rev-vdW-DF2 predicts that trigonal Cd1 O8 Tc2 in P-3m1 has a net magnetic moment of 0.00 μB per atom. r2SCAN predicts that orthorhombic Al1 Fe14 Ti1 in Cmmm has a net magnetic moment of 2.12 μB per atom. r2SCAN gives triclinic H1 O5 P1 Sb1 in P-1 a net magnetic moment of 0.00 μB per atom. r2SCAN+rVV10 gives PbGeTeO6 in P312 a net magnetic moment of 0.00 μB per atom. r2SCAN+rVV10 gives trigonal Bi3 Pt2 Te1 in P-3m1 a net magnetic moment of 0.00 μB per atom. HSE06+D3 predicts that rhombohedral F48 Se7 V1 in R-3 (remark: the magnetic order is undecided) has a net magnetic moment of 0.02 μB per atom. r2SCAN predicts that tetragonal Cd1 Pd12 Ti3 in P4/mmm has a net magnetic moment of 0.00 μB per atom. r2SCAN+rVV10 gives rhombohedral C3 N6 Sm2 in R-3c (remark: 4f moments left out) a net magnetic moment of 0.00 μB per atom.